Computed values

Formula & Symmetry & Functional & Result \\
\hline
Mg3NiAg2In3 & P-62m & DFT-r2SCAN & unscreened intraband plasma energy 5.58 eV; lowest unscreened intraband plasma energy over electric-field directions 5.43 eV; energy of the lowest plasmon mode 10.96 eV; plasmonic FOM (−Re ε/Im ε) at 633 nm 0.22; solar absorptance of an opaque sample 28 %; luminous transmittance of a 10 nm thick film 13 % \\
LaRuIr$_2$Ga$_4$ & R$\bar{3}$m & DFT-r2SCAN & unscreened intraband plasma energy 3.81 eV; lowest unscreened intraband plasma energy over electric-field directions 2.43 eV; energy of the lowest plasmon mode 16.44 eV; solar absorptance of an opaque sample 46 %; luminous transmittance of a 10 nm thick film 29 %; bandwidth of hyperbolic dispersion 0.00 eV \\
Ti$_4$CuN$_2$ & Cmcm & DFT-r2SCAN & unscreened intraband plasma energy 3.01 eV; lowest unscreened intraband plasma energy over electric-field directions 2.55 eV; energy of the lowest plasmon mode 14.94 eV; solar absorptance of an opaque sample 45 %; luminous transmittance of a 10 nm thick film 26 %; bandwidth of hyperbolic dispersion 0.00 eV \\
MoPt3 & Pmmn & DFT-r2SCAN & unscreened intraband plasma energy 3.90 eV; lowest unscreened intraband plasma energy over electric-field directions 2.02 eV; solar absorptance of an opaque sample 34 %; luminous transmittance of a 10 nm thick film 8 %; bandwidth of hyperbolic dispersion 0.01 eV; mean imaginary part of the interband dielectric function from 800 to 2500 nm 55 \\
SrMgPd$_2$Ga & I$\bar{4}$m2 & DFT-r2SCAN & unscreened intraband plasma energy 5.27 eV; lowest unscreened intraband plasma energy over electric-field directions 4.48 eV; energy of the lowest plasmon mode 9.10 eV; plasmonic FOM (−Re ε/Im ε) at 633 nm 1.4; solar absorptance of an opaque sample 30 %; luminous transmittance of a 10 nm thick film 42 % \\
CaNiPdGa$_2$ & I$\bar{4}$m2 & DFT-r2SCAN & unscreened intraband plasma energy 4.75 eV; lowest unscreened intraband plasma energy over electric-field directions 4.51 eV; energy of the lowest plasmon mode 13.29 eV; plasmonic FOM (−Re ε/Im ε) at 633 nm 0.61; solar absorptance of an opaque sample 33 %; luminous transmittance of a 10 nm thick film 32 % \\
Y$_3$Au$_2$Al$_7$ & Cmmm & DFT-r2SCAN & unscreened intraband plasma energy 4.04 eV; lowest unscreened intraband plasma energy over electric-field directions 2.38 eV; energy of the lowest plasmon mode 13.99 eV; solar absorptance of an opaque sample 42 %; luminous transmittance of a 10 nm thick film 24 %; bandwidth of hyperbolic dispersion 0.00 eV \\
Y$_2$Au$_4$Ga$_3$Ge & P$\bar{4}$m2 & DFT-r2SCAN & unscreened intraband plasma energy 5.57 eV; lowest unscreened intraband plasma energy over electric-field directions 5.19 eV; energy of the lowest plasmon mode 13.60 eV; plasmonic FOM (−Re ε/Im ε) at 633 nm 0.46; solar absorptance of an opaque sample 37 %; luminous transmittance of a 10 nm thick film 31 % \\
Hf2Zn2C & R-3m & DFT-r2SCAN & unscreened intraband plasma energy 3.57 eV; lowest unscreened intraband plasma energy over electric-field directions 2.46 eV; energy of the lowest plasmon mode 16.19 eV; plasmonic FOM (−Re ε/Im ε) at 633 nm 0.37; solar absorptance of an opaque sample 37 %; luminous transmittance of a 10 nm thick film 18 % \\
Y2MnSi & Amm2 & DFT-r2SCAN & unscreened intraband plasma energy 2.27 eV; lowest unscreened intraband plasma energy over electric-field directions 1.47 eV; energy of the lowest plasmon mode 13.93 eV; solar absorptance of an opaque sample 51 %; luminous transmittance of a 10 nm thick film 26 %; bandwidth of hyperbolic dispersion 0.00 eV \\
NbVB & I4/mmm & DFT-r2SCAN & unscreened intraband plasma energy 4.79 eV; lowest unscreened intraband plasma energy over electric-field directions 3.66 eV; energy of the lowest plasmon mode 8.63 eV; solar absorptance of an opaque sample 40 %; luminous transmittance of a 10 nm thick film 18 %; bandwidth of hyperbolic dispersion 0.00 eV \\
Y$_5$Sb$_4$Se & I4/mmm & r2SCAN+rVV10 & unscreened intraband plasma energy 3.10 eV; lowest unscreened intraband plasma energy over electric-field directions 2.91 eV; energy of the lowest plasmon mode 15.14 eV; solar absorptance of an opaque sample 63 %; luminous transmittance of a 10 nm thick film 37 %; bandwidth of hyperbolic dispersion 0.00 eV \\